According to GFN1-xTB (tight binding), ZrSe3 [P2_1/m, monoclinic] has a D(E) averaged from about 0.4 eV below to about 0.4 eV above E_F of 0.236 states/eV per atom.

At the HSE06 level, a neutral gallium-on-hafnium antisite defect (Ga_Hf) in Hf3Rh2NiGa3 [P31m, trigonal] (supercell size: 27 atoms) shows a D(E) averaged from about 0.4 eV below to about 0.4 eV above E_F of 0.379 states/eV per atom.

According to LDA, a neutral iridium vacancy (V_Ir) (site 1 of 2) in Mg2Ir3Zn3 [Amm2, orthorhombic] (supercell size: 24 atoms) has a D(E) averaged from about 0.4 eV below to about 0.4 eV above E_F of 0.439 states/eV per atom.

At the vdW-DF3-opt2 level, tungsten replacing vanadium (W_V) (5-fold site) in Ti2V3C4 [C2/m, monoclinic] (1/9 substitution) shows a D(E) averaged from about 0.4 eV below to about 0.4 eV above E_F of 0.426 states/eV per atom.

According to mBEEF, Ti2VNb2Cr2 [C2/m] has a D(E) averaged from about 0.4 eV below to about 0.4 eV above E_F of 1.304 states/eV per atom.

At the PBEsol level, Zn substituting for Mn in YMn2Pd9 [P4/mmm] (1 in 4) (remark: not the ground state) shows a D(E) averaged from about 0.4 eV below to about 0.4 eV above E_F of 0.811 states/eV per atom, a spin polarization near the Fermi level of 3.86 %, a net spin magnetic moment per cell of 12.25 Bohr magnetons and a max. atomic spin moment m_s of 3.870 Bohr magnetons.

According to v2-sregTM, a neutral tungsten vacancy (V_W) in Hf2Ta2WC5 [R-3m, rhombohedral] (supercell size: 40 atoms) has a D(E) averaged from about 0.4 eV below to about 0.4 eV above E_F of 0.259 states/eV per atom.

At the r2SCAN level, antimony replacing germanium (Sb_Ge) (site 1 of 2) in CuInGe2O6 [R3, rhombohedral] (1/8 substitution) (remark: doubtful: two programs disagree under PBEsol) shows a D(E) averaged from about 0.4 eV below to about 0.4 eV above E_F of 0.210 states/eV per atom.

At the LDA level, Zr2NiSi3 [Fmmm, orthorhombic] shows a D(E) averaged from about 0.4 eV below to about 0.4 eV above E_F of 0.286 states/eV per atom.

At the mBEEF level, Au substituting for Pd (next to 8 Pd and 4 Sc) in LaScPd6 [P4/mmm] (1 in 24) shows a D(E) averaged from about 0.4 eV below to about 0.4 eV above E_F of 0.413 states/eV per atom.

According to LDA, Al substituting for Si in Ag3SiTe4 [I-42m] (1 in 5) has a D(E) averaged from about 0.4 eV below to about 0.4 eV above E_F of 0.508 states/eV per atom.

According to HSE06, Te substituting for As (site 3 of 3) in Sc6PAs5 [C2/m] (1 in 20) has a D(E) averaged from about 0.4 eV below to about 0.4 eV above E_F of 0.100 states/eV per atom.

At the r2SCAN level, a neutral palladium-on-yttrium antisite defect (Pd_Y) in YPdSn [P31m, trigonal] (supercell size: 27 atoms) shows a D(E) averaged from about 0.4 eV below to about 0.4 eV above E_F of 0.473 states/eV per atom.

At the r2SCAN level, neutral oxygen at an interstitial site (O_i) in PtTiNb2S8 [P3m1, trigonal] (supercell size: 36 atoms) shows a D(E) averaged from about 0.4 eV below to about 0.4 eV above E_F of 0.355 states/eV per atom.

According to mBEEF, V14PdIr [Pm-3m, cubic] (remark: doubtful: the average over energy may be far from the value at the Fermi level itself, and can even change the other way) has a D(E) averaged from about 0.4 eV below to about 0.4 eV above E_F of 1.169 states/eV per atom.

At the PBEsol level, Zr2PdAu [P4/mmm, tetragonal] shows a D(E) averaged from about 0.4 eV below to about 0.4 eV above E_F of 0.973 states/eV per atom.

According to r2SCAN, a neutral copper-on-ruthenium antisite defect (Cu_Ru) (site 2 of 2) in Ru2Ni3CuAl6 [P4mm, tetragonal] (supercell size: 48 atoms) has a D(E) averaged from about 0.4 eV below to about 0.4 eV above E_F of 0.348 states/eV per atom.

According to PBEsol, W3IrPtAl3 [P3] has a D(E) averaged from about 0.4 eV below to about 0.4 eV above E_F of 0.710 states/eV per atom.

According to r2SCAN, Sr2Au6Ga3 [R-3c] has a D(E) averaged from about 0.4 eV below to about 0.4 eV above E_F of 0.315 states/eV per atom.

At the r2SCAN level, La2PtAu3Al4 [P-4m2] shows a D(E) averaged from about 0.4 eV below to about 0.4 eV above E_F of 0.525 states/eV per atom.

According to PBEsol, a neutral chromium vacancy (V_Cr) in YCr4Cu3O12 [Im-3, cubic] (supercell size: 40 atoms) has a D(E) averaged from about 0.4 eV below to about 0.4 eV above E_F of 0.459 states/eV per atom, a spin polarization near the Fermi level of 48.62 %, a net spin magnetic moment per cell of 6.443 Bohr magnetons and a max. atomic spin moment m_s of 1.677 Bohr magnetons.

At the WC level, Li substituting for Nb in NbRu2Al [Fm-3m] (25% Li) shows a D(E) averaged from about 0.4 eV below to about 0.4 eV above E_F of 0.636 states/eV per atom.

At the rev-vdW-DF2 level, Pt7Ge [Fm-3m, cubic] shows a D(E) averaged from about 0.4 eV below to about 0.4 eV above E_F of 0.988 states/eV per atom.

At the rev-vdW-DF2 level, arsenic replacing sulfur (As_S) (next to 3 Mo) in TaMoS4 [P-6m2, hexagonal] (1/16 substitution) shows a D(E) averaged from about 0.4 eV below to about 0.4 eV above E_F of 0.519 states/eV per atom.